Calculated properties

Cu4Ag2Al9 (C2)
functional: mBEEF
electronic density of states near the Fermi level (within about 0.4 eV): 0.303 states/eV per atom

Fe3CoPd2Ni6 (Pm)
functional: LDA
electronic density of states near the Fermi level (within about 0.4 eV): 0.967 states/eV per atom
spin polarization around the Fermi energy: -56.76 %
maximum site-projected spin moment: 2.846 μB

WC-type molybdenum mononitride, substitutional Zn impurity at the Mo site, Zn doping level: 3.7%
functional: r2SCAN+D3(BJ)
electronic density of states near the Fermi level (within about 0.4 eV): 0.514 states/eV per atom

ScFeAl5 (P4/mmm), substitutional Os impurity at the Fe site, on 1 of 4 sublattice sites
functional: PBEsol
electronic density of states near the Fermi level (within about 0.4 eV): 0.417 states/eV per atom

Sc3Ru3ZnGa8 (R3m), two solute atoms near each other
functional: PBEsol
electronic density of states near the Fermi level (within about 0.4 eV): 0.392 states/eV per atom

Ca3Ir4Sn4 (I-43m)
functional: r2SCAN+SOC
electronic density of states near the Fermi level (within about 0.4 eV): 0.456 states/eV per atom

ScNi2 (Fd-3m), Hf substituting for Sc, 1 in 8
functional: revTPSS
remark: doubtful: the average over energy may be far from the value at the Fermi level itself, and can even change the other way
electronic density of states near the Fermi level (within about 0.4 eV): 0.785 states/eV per atom

AuSb2S2 (P-1), substitutional Cd impurity at the Au site, on 1 of 6 sublattice sites
functional: rVV10
electronic density of states near the Fermi level (within about 0.4 eV): 0.256 states/eV per atom

Nb8Al (Fmmm), substitutional Zr impurity at the Nb site (next to 2 Al and 12 Nb), Zr doping level: 12.5%
functional: HSE06
electronic density of states near the Fermi level (within about 0.4 eV): 0.830 states/eV per atom

Hf3Ta2S5Se5 (P3m1)
functional: rVV10
electronic density of states near the Fermi level (within about 0.4 eV): 0.345 states/eV per atom

MgCu2-type TmAl2
functional: PBEsol
electronic density of states near the Fermi level (within about 0.4 eV): 2.737 states/eV per atom
spin polarization around the Fermi energy: -79.59 %
maximum site-projected spin moment: 1.323 μB

PtZn4Ag4 (Cm)
functional: vdW-DF3-opt2
remark: doubtful: the cells may differ in a second way, such as a distortion that only some of them made, so their differences needn't come from the stated change
electronic density of states near the Fermi level (within about 0.4 eV): 0.282 states/eV per atom

tetragonal nickel rhodite, substitutional As impurity at the O site, on 1 of 16 sublattice sites
functional: SOGGA
electronic density of states near the Fermi level (within about 0.4 eV): 0.650 states/eV per atom
spin polarization around the Fermi energy: -38.86 %
total magnetization of the cell: 6.806 μB
maximum site-projected spin moment: 1.329 μB

Ir3Pt (I4/mmm), substitutional Cu impurity at the Pt site, on 1 of 8 sublattice sites
functional: PBEsol
electronic density of states near the Fermi level (within about 0.4 eV): 1.079 states/eV per atom

FeIr7 (Fm-3m), neutral H interstitial, 32-atom supercell
functional: HSE06
electronic density of states near the Fermi level (within about 0.4 eV): 0.562 states/eV per atom
total magnetization of the cell: 0.027 μB
maximum site-projected spin moment: 3.731 μB

Ta3RhCo8 (P2/m), substitutional Nb impurity at the Ta site (next to 10 Co and 2 Rh), on 1 of 6 sublattice sites
functional: PBEsol
electronic density of states near the Fermi level (within about 0.4 eV): 1.036 states/eV per atom

MgCu9In2 (C2/m)
functional: r²SCAN
electronic density of states near the Fermi level (within about 0.4 eV): 0.363 states/eV per atom

IrPt2Al4 (C2/m)
functional: HSE06
electronic density of states near the Fermi level (within about 0.4 eV): 0.111 states/eV per atom

Mg2Tl (P31m), neutral H interstitial, 54-atom supercell
functional: PBEsol
electronic density of states near the Fermi level (within about 0.4 eV): 0.367 states/eV per atom

MnAu9Ag2 (P4/mmm), neutral antisite Mn on the Au sublattice (site 3 of 4), 24-atom supercell
functional: PBEsol
remark: not the ground state
electronic density of states near the Fermi level (within about 0.4 eV): 0.347 states/eV per atom
spin polarization around the Fermi energy: -16.33 %
total magnetization of the cell: 12.86 μB
maximum site-projected spin moment: 4.142 μB

trivanadium tetrasulfide (P6_3/m), substitutional B impurity at the S site (6-fold site), on 1 of 16 sublattice sites
functional: PBEsol
electronic density of states near the Fermi level (within about 0.4 eV): 0.567 states/eV per atom

Pt3PdNi7 (P1), neutral Pt vacancy (site 2 of 3), 33-atom supercell
functional: r²SCAN
electronic density of states near the Fermi level (within about 0.4 eV): 1.007 states/eV per atom
spin polarization around the Fermi energy: -68.14 %
total magnetization of the cell: 21.2 μB
maximum site-projected spin moment: 0.965 μB

TaW3Nb (Fmm2)
functional: optB86b-vdW
electronic density of states near the Fermi level (within about 0.4 eV): 0.594 states/eV per atom

TiWRu3Co3 (P4mm), neutral Co vacancy (next to 4 Co, 4 Ru and 4 W), 32-atom supercell
functional: r²SCAN
electronic density of states near the Fermi level (within about 0.4 eV): 1.062 states/eV per atom

MgRh2Si (Fm-3m), neutral antisite Si on the Mg sublattice, 32-atom supercell
functional: HSE06
electronic density of states near the Fermi level (within about 0.4 eV): 0.382 states/eV per atom

NbMoS2Se2 (C2/m)
functional: r²SCAN
electronic density of states near the Fermi level (within about 0.4 eV): 0.508 states/eV per atom

Al4Nb3C6 (R-3m)
functional: LDA
electronic density of states near the Fermi level (within about 0.4 eV): 0.254 states/eV per atom

half-Heusler MgPdSb
functional: WC
electronic density of states near the Fermi level (within about 0.4 eV): 0.403 states/eV per atom

CaCu11Si (P-1)
functional: LDA
electronic density of states near the Fermi level (within about 0.4 eV): 0.316 states/eV per atom

PuCo2Si2 (Fmmm), neutral Si vacancy, 30-atom supercell
functional: PBEsol
electronic density of states near the Fermi level (within about 0.4 eV): 1.813 states/eV per atom
spin polarization around the Fermi energy: -1.06 %
total magnetization of the cell: 0.392 μB
maximum site-projected spin moment: 4.615 μB

SbTe5 (P2/m)
functional: HSE06
electronic density of states near the Fermi level (within about 0.4 eV): 0.360 states/eV per atom

Au5Cu (P-62m), neutral Au vacancy (next to 10 Au and 2 Cu), 36-atom supercell
functional: HSE06
electronic density of states near the Fermi level (within about 0.4 eV): 0.276 states/eV per atom